First-principles data

According to optB88-vdW, the tetragonal La5CS4 (110) surface (I4/m) (19.3 Å slab) has a density of states within about 0.2 eV of the Fermi level of 0.406 states/eV per atom.